First-principles data

Formula & Space group & Case & Functional & Remark & Result \\
\hline
tetragonal Ca4MgNiSi2 (calcium magnesium nickel silicide) & No. 140 & (101) facet, no spin & r2SCAN meta-GGA & - & surface energy γ 0.8 J m-2 \\
tetragonal MgGa2SiAs4 & No. 111 & - & r²SCAN+rVV10 & - & magnetic moment 0.0 Bohr magnetons per atom \\
tetragonal Co4Pt5Sb (cobalt platinum antimonide) & No. 83 & double counting: fixed, kelvin: 600 & r²SCAN+DMFT at 600 K with a fixed double counting, paramagnetic & - & DMFT bandgap Eg in the PM phase 0.0 eV \\
rhombohedral HfTi2C2 (hafnium titanium carbide) & No. 166 & (0001) facet & r2SCAN meta-GGA & - & surface energy γ 1.8 J m-2 \\
monoclinic Sr2ZnGeS5 & No. 14 & - & r²SCAN+rVV10 & - & calculated density 3.64 g/cc; formation energy with respect to competing phases 11 meV atom⁻¹; cohesive energy (E_coh) 4.27 eV atom⁻¹ \\
orthorhombic Cs2(O3)2(O2)Cl2 & No. 65 & - & r2SCAN meta-GGA & the magnetic order is undecided & magnetic moment 0.1 Bohr magnetons per atom \\
MnSi2 & I4/mmm & - & r²SCAN+rVV10 & - & magnetic moment 0.0 Bohr magnetons per atom \\
triclinic Mn2GeTaSe6 & No. 2 & - & r²SCAN+rVV10 & the magnetic order is undecided & site magnetic moment (max.) 4.34 Bohr magnetons; saturation magnetisation μ_0M_s 0.01 T; magnitude of the spin polarisation of the Fermi-level density of states 57 %; FM stabilisation energy against the most favourable competing order -60 meV per magnetic atom \\